Computed values

According to r²SCAN + T-matrix and Boltzmann transport, a Fe(Sn) center in tetragonal rutile SnO₂ (orientation-averaged, defect charge -1, spin moment 5 μB, concentration 1·10²⁰ cm⁻³, neglecting scattering by free electrons and holes) (remark: this method missed its lab check on dopants that give free carriers; the defect's scattering is probably a little low; leaves out scattering by the defect's spin or reorientation) has a phonon thermal conductivity kph at 300 K for a Casimir length of 20 nm of 11.5 W/m-K, a phonon thermal conductivity kph at 300 K for a Casimir length of 100 nm of 22.0 W/m-K and a phonon thermal conductivity kph at 300 K for a Casimir length of 1000 nm of 34.6 W/m-K. According to PBEsol (partly with r²SCAN force constants) + T-matrix and Boltzmann transport, a Na(Ga) center in GaSb (charge state -2, off-site Na (interstitial–vacancy-like), free-carrier scattering neglected, defect concentration 1×10²⁰ cm⁻³) (remark: the same calculation in r2SCAN missed its lab check on dopants that give free carriers; the defect's scattering is probably a little low; from a small supercell, whose images affect the defect strongly; the host's gap nearly or wholly closes in this functional) has a phonon thermal conductivity kph at 300 K for a Casimir length of 20 nm of 2.44 W/m-K, a phonon thermal conductivity kph at 300 K for a Casimir length of 100 nm of 3.83 W/m-K and a phonon thermal conductivity kph at 300 K for a Casimir length of 1000 nm of 6.00 W/m-K. At the r²SCAN + T-matrix and Boltzmann transport level, a Ge(As) center in AlAs (1 × 10^20 defects per cm^3, each with charge +1 and 2 unpaired electrons, no phonon scattering by free carriers) (remark: this method missed its lab check on dopants that give free carriers; the defect's scattering is probably a little low; leaves out scattering by the defect's spin or reorientation; rough, as its electronic state depends on the k-points; sensitive to a small gap between the defect's levels) shows a phonon thermal conductivity kph at 300 K for a Casimir length of 20 nm of 6.59 W/m-K, a phonon thermal conductivity kph at 300 K for a Casimir length of 100 nm of 13.1 W/m-K and a phonon thermal conductivity kph at 300 K for a Casimir length of 1000 nm of 22.7 W/m-K. According to HSE06 (partly with r²SCAN force constants) + T-matrix and Boltzmann transport, a Mn(Zn) center in ZnO (orientation-averaged, defect charge +1, spin moment 4 μB, concentration 1·10²⁰ cm⁻³, neglecting scattering by free electrons and holes) (remark: the same calculation in r2SCAN missed its lab check on dopants that give free carriers; the defect's scattering is probably a little low; leaves out scattering by the defect's spin or reorientation; from a small supercell, whose images affect the defect strongly) has a κL (300 K, defect IFC perturbation only) of 37.9 W/m-K. According to r²SCAN + T-matrix and Boltzmann transport, a Ruᵢ center in Si (charge q = 0, 2S = 2, n_def = 1×10²⁰ cm⁻³) (remark: this method missed its lab check; leaves out scattering by the defect's spin or reorientation) has a κ_lat at 300 K with defect-induced IFC changes alone (defect mass set to zero) of 128 W/m-K. At the PBEsol (partly with r²SCAN force constants) + T-matrix and Boltzmann transport level, an Ag(Ga) center in ZnInGaO₄ [R3m, #160] (ordered model, charge q = 0, n_def = 1×10²⁰ cm⁻³) (remark: the same calculation in r2SCAN missed its lab check; the real, disordered material conducts heat much less well) shows a lattice thermal conductivity perpendicular to the c axis at 300 K of 20.1 W/m-K and a c-axis lattice thermal conductivity κL at 300 K of 15.0 W/m-K. At the HSE06 (partly with r²SCAN force constants) + T-matrix and Boltzmann transport level, a W(Ge) center in rutile GeO₂ (charge state +1, 1 unpaired electron, free-carrier scattering neglected, defect concentration 1×10²⁰ cm⁻³, directionally averaged) (remark: the same calculation in r2SCAN missed its lab check on dopants that give free carriers; the defect's scattering is probably a little low; leaves out scattering by the defect's spin or reorientation) shows a κL (300 K, defect IFC perturbation only) of 49.0 W/m-K. According to PBEsol (partly with r²SCAN force constants) + T-matrix and Boltzmann transport, interstitial N in zinc-blende GeSi [F-43m] (ordered model, charge +1, no free-carrier scattering, 1e20 defects/cm³) (remark: the same calculation in r2SCAN missed its lab check on dopants that give free carriers; rough, as its electronic state depends on the k-points; the real, disordered material conducts heat much less well; rough, as an atom is too loosely held to be harmonic; the force constants are rough) has a phonon thermal conductivity kph at 300 K for a Casimir length of 20 nm of 7.05 W/m-K, a phonon thermal conductivity kph at 300 K for a Casimir length of 100 nm of 13.7 W/m-K and a phonon thermal conductivity kph at 300 K for a Casimir length of 1000 nm of 21.4 W/m-K. According to PBEsol (partly with r²SCAN force constants) + T-matrix and Boltzmann transport, a N(O) center in bixbyite In₂O₃ (charge state -1, free-carrier scattering neglected, defect concentration 1 × 10²⁰ cm⁻³) (remark: the same calculation in r2SCAN missed its lab check on dopants that give free carriers) has a lattice thermal conductivity at 300 K with defect scattering from the mass difference only of 12.8 W/m-K. At the PBEsol (partly with r²SCAN force constants) + T-matrix and Boltzmann transport level, a Sr(C) center in C [Fd-3m, #227] (+1 charge state with 3 unpaired e⁻, excluding scattering by free carriers) (remark: the same calculation in r2SCAN missed its lab check on dopants that give free carriers; leaves out scattering by the defect's spin or reorientation; rough, as it's largely extrapolated to long waves; from a small supercell, whose images affect the defect strongly) shows a κL at 300 K with 1 × 10²¹ defects/cm³ of 92.6 W/m-K. At the HSE06 (partly with r²SCAN force constants) + T-matrix and Boltzmann transport level, a F(P) center in zinc-blende BP (q = -1, S = 1/2, F relaxed off-site, no electron-phonon scattering, defect density 1e20 cm⁻³) (remark: the same calculation in r2SCAN missed its lab check on dopants that give free carriers; leaves out scattering by the defect's spin or reorientation; from a small supercell, whose images affect the defect strongly) shows a phonon thermal conductivity kph at 300 K for a Casimir length of 20 nm of 25.1 W/m-K, a phonon thermal conductivity kph at 300 K for a Casimir length of 100 nm of 50.7 W/m-K and a phonon thermal conductivity kph at 300 K for a Casimir length of 1000 nm of 85.2 W/m-K. According to HSE06 (partly with r²SCAN force constants) + T-matrix and Boltzmann transport, a Znᵢ center in GaN (neutral defect, directionally averaged) (remark: the same calculation in r2SCAN missed its lab check) has a κL at 300 K with 1 × 10¹⁷ defects/cm³ of 238 W/m-K, a phononic thermal conductivity at 300 K with 1 × 10¹⁸ defects per cubic centimeter of 232 W/m-K, a lattice thermal conductivity κl (300 K, 1e19 defects/cm³) of 194 W/m-K, a 300 K lattice thermal conductivity at a defect density of 1E20 cm-3 of 102 W/m-K and a κL at 300 K with 1 × 10²¹ defects/cm³ of 39.3 W/m-K.